First-principles data

Task: estimate the HSE06 result for AlNi (space group P3m1).
Answer: density of states N(E) averaged over approximately E_F ± 0.2 eV 0.402 states/eV per atom

Q: What does optB88-vdW give for Ag2CaGe2 (space group I4/mmm) (cell parameters taken from CaNi2Ge2)?
A: The density of states N(E) averaged over approximately E_F ± 0.2 eV is 0.236 states/eV per atom.

Q: What does r2SCAN give for Ga3AlZn4La2 (space group C222) (remark: doubtful)?
A: The density of states N(E) averaged over approximately E_F ± 0.2 eV is 0.330 states/eV per atom.

Q: What does TM give for NiTaSi (space group F-43m) (under biaxial strain of -2% in the (001) plane)?
A: The density of states N(E) averaged over approximately E_F ± 0.2 eV is 0.685 states/eV per atom, the average Fermi velocity is 3.999 10⁵ m/s, the energy difference ΔE with respect to the unstrained lattice is 12.28 meV/atom and the ⟨σ_∥⟩ (tension positive) is -6.581 GPa.

Task: estimate the revTPSS result for YAuAgMg (space group F-43m).
Answer: density of states N(E) averaged over approximately E_F ± 0.2 eV 0.630 states/eV per atom and average Fermi velocity 5.836 10⁵ m/s

Q: What does r2SCAN give for Pt2Cu2Al (space group I4/mmm) (on the lattice of Co2Cu2Al) (remark: doubtful: it relaxed to a cell whose proportions differ from the given one's by over 8%)?
A: The density of states N(E) averaged over approximately E_F ± 0.2 eV is 0.202 states/eV per atom.

Q: What does LDA give for SnCu3 (space group P63/mmc) (+2% (0001) biaxial strain, out-of-plane dimension fixed)?
A: The density of states N(E) averaged over approximately E_F ± 0.2 eV is 0.282 states/eV per atom, the energy difference ΔE with respect to the unstrained lattice is 9.087 meV/atom and the ⟨σ_∥⟩ (tension positive) is 5.117 GPa.

Q: What does r2SCAN give for Ga2Ag2LaSr (space group P-3m1)?
A: The density of states N(E) averaged over approximately E_F ± 0.2 eV is 0.897 states/eV per atom.

Q: What does AM05 give for ZnPt6Mo (space group P4/mmm)?
A: The density of states N(E) averaged over approximately E_F ± 0.2 eV is 0.664 states/eV per atom.

Q: What does HSE06 give for NiCoP (space group P-62m) (cell parameters taken from RhNiP)?
A: The density of states N(E) averaged over approximately E_F ± 0.2 eV is 0.210 states/eV per atom, the degree of spin polarisation around E_F is 68.22 % and the largest on-site spin moment is 1.778 μB.

Task: estimate the HSE06 result for Al (space group Fm-3m) (+2.25% shear strain between [001] and [110]).
Answer: density of states N(E) averaged over approximately E_F ± 0.2 eV 0.345 states/eV per atom and average Fermi velocity 15.98 10⁵ m/s

Q: What does OFR2 give for Ta2SiC (space group Imm2) (cell parameters taken from W2SiC)?
A: The density of states N(E) averaged over approximately E_F ± 0.2 eV is 0.312 states/eV per atom and the average Fermi velocity is 3.451 10⁵ m/s.